Simulation summary

Q: What does GGA-PBEsol give for Ca₅O₆Zn in C2/m?
A: The atomic volume is 12.9 Å^3/atom.

Q: What does GFN1-xTB (tight binding) give for GeN₈Si₄Sn in Pm?
A: The atomic volume is 11.7 Å^3/atom.

Task: estimate the r²SCAN result for Ti3Ni3Ge2Si in P-62m.
Answer: atomic volume 13.4 Å^3/atom

Task: estimate the PET-MAD-S 1.6 (machine-learned potential) result for AtCoO₆Ra in P312.
Answer: atomic volume 15.4 Å^3/atom

Task: estimate the GGA-PBEsol result for B₄NiPd₇ in Cm.
Answer: atomic volume 12.1 Å^3/atom

Task: estimate the PET-MAD-S 1.6 (machine-learned potential) result for Hf₂In₂Ir₂PdTiZn in Amm2.
Answer: atomic volume 17.4 Å^3/atom

Q: What does GGA-PBEsol give for C₂InSiZr₄ in P6̄m2?
A: The atomic volume is 16.8 Å^3/atom.

Task: estimate the r²SCAN result for Ni₂Si₂TiW in P2₁/m.
Answer: atomic volume 12.7 Å^3/atom

Q: What does r²SCAN give for Al₂InN₄Ti in Pm?
A: The atomic volume is 12.2 Å^3/atom.

Task: estimate the r2SCAN+D3(BJ) result for Y4Zn3Al in R-3m.
Answer: atomic volume 22.5 Å^3/atom

Q: What does r²SCAN give for Pd₂Pt₆Rh in Immm?
A: The atomic volume is 15.0 Å^3/atom.

Q: What does GGA-PBEsol give for Al₆CoRh₂Ru₃ in Cmmm (remark: doubtful: it relaxed to a cell whose proportions differ from the given one's by over 8%)?
A: The atomic volume is 12.9 Å^3/atom.